## CaCd2 [I4/mmm]
GGA-PBE results
density of states N(E) averaged over approximately EF ± 0.2 eV: 0.459 states/eV per atom
average Fermi velocity: 7.722 10⁵ m/s

## Sn2ReS3Se3 [P3m1]
rev-vdW-DF2 results
density of states N(E) averaged over approximately EF ± 0.2 eV: 0.415 states/eV per atom

## Al2GaSrSi [P-3m1], +2% uniaxial strain along [1-100], other dimensions held
r²SCAN results
density of states N(E) averaged over approximately EF ± 0.2 eV: 0.312 states/eV per atom
strain energy per atom: 2.987 meV atom⁻¹
uniaxial stress σ (positive in tension): 1.978 GPa

## alpha-Ti [P6_3/mmc]
GGA-PBEsol results
density of states N(E) averaged over approximately EF ± 0.2 eV: 1.061 states/eV per atom
average Fermi velocity: 2.756 10⁵ m/s
total energy with respect to the body-centered cubic phase: -104.4 meV atom⁻¹

## Sn2Cu3Ni3 [Pmm2], +1% uniaxial strain along [001]
GGA-PBE results
density of states N(E) averaged over approximately EF ± 0.2 eV: 0.529 states/eV per atom

## ordered Hf0.2Ti0.8N [R-3m], +1.5% uniaxial strain along [11-20], other dimensions held
r2SCAN+D3(BJ) results
density of states N(E) averaged over approximately EF ± 0.2 eV: 0.411 states/eV per atom

## Al2CuAg [R3m]
r²SCAN results
density of states N(E) averaged over approximately EF ± 0.2 eV: 0.269 states/eV per atom
average Fermi velocity: 9.541 10⁵ m/s

## Cu2InRbO4 [Amm2]
GGA-PBEsol results
density of states N(E) averaged over approximately EF ± 0.2 eV: 0.554 states/eV per atom

## PbZnSi [P6_3/mmc]
GGA-PBEsol results
remark: doubtful
density of states N(E) averaged over approximately EF ± 0.2 eV: 0.463 states/eV per atom

## Rh3Si2 [P-3m1]
GGA-PBEsol results
density of states N(E) averaged over approximately EF ± 0.2 eV: 0.237 states/eV per atom

## TaLaSr2As4 [C2/m], -0.5% uniaxial strain along [010]
GGA-PBE results
density of states N(E) averaged over approximately EF ± 0.2 eV: 0.205 states/eV per atom
strain energy per atom: 0.169 meV atom⁻¹
uniaxial stress σ (positive in tension): -0.387 GPa

## ordered Au2In0.5Ga0.5 [C2]
GGA-PBE results
density of states N(E) averaged over approximately EF ± 0.2 eV: 0.289 states/eV per atom